Relaxed structures from a DFT study of Ru at the Σ3 (112)[1-10] symmetric tilt grain boundary in fcc Rh

They can include metastable forms and reference structures, such as a clean host or a free molecule. Learned potentials proposed many of the starting structures, and made any amorphous part.

A bicrystal and its third vector (Rh127Ru), relaxed in r2SCAN:
128
Lattice="5.3749 6.5829 -0.001 -5.3749 6.5829 -0.001 0 -0.0039 25.2305" pbc="T T T"
Rh 0.671 1.579 0.534
Rh -2.017 8.163 0.533
Rh 0.671 8.162 0.534
Rh 3.358 8.163 0.535
Rh -3.36 6.033 1.349
Rh -0.673 6.033 1.349
Rh 2.014 6.032 1.349
Rh 4.702 6.032 1.35
Rh -2.017 3.811 1.971
Rh 0.671 3.81 1.969
Rh -2.017 10.392 1.969
Rh 0.671 10.393 1.969
Rh -0.673 1.64 2.814
Rh -3.36 8.224 2.814
Rh -0.673 8.224 2.815
Rh 2.015 8.223 2.813
Rh -4.702 6.021 3.647
Rh -2.017 6.023 3.647
Rh 0.669 6.021 3.646
Rh 3.358 6.024 3.649
Rh -0.673 3.832 4.335
Rh 2.014 3.831 4.333
Rh -0.673 10.414 4.333
Rh 2.015 10.415 4.333
Rh 0.669 1.646 5.144
Rh 0.672 8.229 5.144
Rh 3.358 8.226 5.148
Rh -2.017 8.228 5.151
Rh -3.359 6.036 5.96
Rh -0.674 6.036 5.96
Rh 2.013 6.035 5.957
Rh 4.704 6.035 5.958
Rh -2.017 3.824 6.661
Rh 0.671 3.832 6.663
Rh -2.017 10.413 6.66
Rh 0.671 10.415 6.663
Rh -0.672 1.639 7.473
Rh -3.352 8.222 7.48
Rh -0.682 8.222 7.481
Rh 2.013 8.222 7.471
Rh -4.705 6.038 8.283
Rh -2.017 6.05 8.299
Rh 0.671 6.038 8.282
Rh 3.358 6.035 8.287
Rh -0.672 3.847 8.97
Rh 2.02 3.835 8.974
Rh -0.679 10.417 8.974
Rh 2.014 10.43 8.969
Rh 0.687 1.646 9.802
Ru -2.017 8.227 9.82
Rh 0.655 8.228 9.802
Rh 3.358 8.227 9.803
Rh -3.351 6.07 10.644
Rh -0.682 6.07 10.644
Rh 2.012 6.06 10.643
Rh 4.705 6.06 10.644
Rh -2.017 3.835 11.264
Rh 0.669 3.833 11.267
Rh -2.017 10.424 11.253
Rh 0.672 10.416 11.267
Rh -0.672 1.708 12.082
Rh -3.357 8.301 12.082
Rh -0.677 8.301 12.083
Rh 2.013 8.291 12.081
Rh -3.36 4.989 13.148
Rh -0.673 4.989 13.148
Rh 2.015 4.986 13.146
Rh -0.674 11.569 13.146
Rh -4.707 7.115 13.956
Rh -2.017 7.119 13.956
Rh 0.673 7.115 13.957
Rh 3.358 7.117 13.956
Rh -0.673 2.757 14.585
Rh 2.014 2.757 14.589
Rh -0.673 9.339 14.589
Rh 2.014 9.34 14.584
Rh -2.017 4.927 15.429
Rh 0.669 4.925 15.43
Rh 3.358 4.925 15.429
Rh 0.672 11.507 15.43
Rh -3.36 7.128 16.254
Rh -0.673 7.128 16.255
Rh 2.014 7.128 16.255
Rh 4.702 7.128 16.255
Rh -2.017 2.736 16.948
Rh 0.671 2.735 16.947
Rh 0.671 9.318 16.947
Rh -2.017 9.318 16.951
Rh -3.36 4.922 17.763
Rh -0.673 4.922 17.763
Rh 2.014 4.922 17.762
Rh -0.673 11.505 17.761
Rh -4.704 7.116 18.565
Rh -2.017 7.115 18.567
Rh 0.671 7.116 18.566
Rh 3.358 7.116 18.565
Rh -0.674 2.736 19.278
Rh 2.014 2.736 19.277
Rh -0.673 9.319 19.277
Rh 2.015 9.319 19.277
Rh -2.017 4.93 20.083
Rh 0.671 4.93 20.083
Rh 3.358 4.93 20.083
Rh 0.671 11.513 20.083
Rh -3.36 7.116 20.895
Rh -0.673 7.116 20.896
Rh 2.014 7.116 20.896
Rh 4.702 7.116 20.896
Rh -2.017 2.723 21.588
Rh 0.67 2.723 21.587
Rh -2.017 9.306 21.586
Rh 0.671 9.306 21.587
Rh -3.361 4.926 22.417
Rh -0.673 4.926 22.417
Rh 2.014 4.926 22.415
Rh -0.673 11.509 22.415
Rh -4.704 7.096 23.258
Rh -2.017 7.095 23.26
Rh 0.671 7.096 23.259
Rh 3.358 7.096 23.259
Rh -0.673 2.735 23.886
Rh 2.015 2.735 23.885
Rh -0.673 9.318 23.885
Rh 2.014 9.318 23.885
Rh -2.017 4.865 24.698
Rh 0.67 4.866 24.697
Rh 3.358 4.865 24.698
Rh 0.671 11.448 24.697

A bicrystal and its third vector (Rh63Ru), relaxed in r2SCAN:
64
Lattice="5.3749 0 0.0002 2.6874 6.5829 -0.0009 0.0007 -0.0036 25.2232" pbc="T T T"
Rh 0.672 1.577 0.535
Rh 3.359 1.578 0.535
Rh 4.704 6.032 1.351
Rh 7.391 6.032 1.352
Rh 3.36 3.81 1.97
Rh 6.048 3.809 1.968
Rh 2.015 1.64 2.813
Rh 4.705 1.64 2.814
Rh 3.36 6.023 3.649
Rh 6.047 6.025 3.649
Rh 2.016 3.833 4.333
Rh 4.703 3.833 4.333
Rh 3.36 1.647 5.138
Rh 6.047 1.648 5.154
Rh 4.702 6.039 5.963
Rh 7.393 6.038 5.963
Rh 3.36 3.825 6.659
Rh 6.047 3.838 6.659
Rh 2.011 1.644 7.483
Rh 4.709 1.644 7.483
Rh 6.047 6.036 8.283
Rh 3.36 6.066 8.297
Rh 2.01 3.841 8.97
Rh 4.71 3.84 8.97
Rh 3.36 1.656 9.803
Ru 6.047 1.651 9.823
Rh 4.695 6.083 10.638
Rh 7.398 6.082 10.639
Rh 6.048 3.842 11.25
Rh 3.361 3.854 11.259
Rh 2.016 1.731 12.08
Rh 4.708 1.73 12.078
Rh 4.707 4.996 13.141
Rh 7.391 4.996 13.142
Rh 3.361 0.539 13.948
Rh 0.674 0.542 13.951
Rh 2.018 2.764 14.585
Rh 4.703 2.764 14.584
Rh 3.361 4.935 15.425
Rh 6.048 4.93 15.423
Rh 2.017 0.551 16.248
Rh 4.704 0.551 16.248
Rh 3.361 2.741 16.941
Rh 6.048 2.741 16.947
Rh 2.017 4.928 17.757
Rh 4.705 4.928 17.757
Rh 0.673 0.539 18.561
Rh 3.361 0.539 18.56
Rh 2.017 2.741 19.272
Rh 4.704 2.741 19.272
Rh 3.36 4.935 20.078
Rh 6.048 4.935 20.077
Rh 2.017 0.538 20.89
Rh 4.704 0.538 20.89
Rh 3.36 2.728 21.582
Rh 6.048 2.729 21.583
Rh 2.017 4.929 22.411
Rh 4.704 4.93 22.411
Rh 0.672 0.517 23.253
Rh 3.36 0.517 23.253
Rh 2.017 2.738 23.88
Rh 4.703 2.738 23.88
Rh 3.36 4.869 24.692
Rh 6.048 4.868 24.691

A bicrystal and its third vector (Rh31Ru), relaxed in r2SCAN:
32
Lattice="2.6874 0 0 0 6.5829 -0.0044 -0.0004 -0.0169 25.2151" pbc="T T T"
Rh 0.67 1.573 0.536
Rh 2.014 6.028 1.356
Rh 0.67 3.805 1.966
Rh 2.014 1.636 2.812
Rh 0.67 6.022 3.654
Rh 2.014 3.829 4.331
Rh 0.67 1.645 5.143
Rh 2.014 6.037 5.971
Rh 0.67 3.826 6.655
Rh 2.014 1.643 7.495
Rh 0.67 6.061 8.3
Rh 2.014 3.833 8.967
Ru 0.67 1.656 9.826
Rh 2.014 6.096 10.637
Rh 0.67 3.847 11.237
Rh 2.014 1.744 12.079
Rh 2.014 4.969 13.135
Rh 0.67 0.516 13.934
Rh 2.014 2.741 14.586
Rh 0.67 4.907 15.42
Rh 2.013 0.526 16.236
Rh 0.67 2.716 16.941
Rh 2.013 4.905 17.752
Rh 0.67 0.516 18.551
Rh 2.014 2.717 19.268
Rh 0.67 4.911 20.07
Rh 2.014 0.514 20.882
Rh 0.67 2.705 21.578
Rh 2.013 4.906 22.404
Rh 0.67 0.494 23.244
Rh 2.013 2.714 23.876
Rh 0.67 4.845 24.684
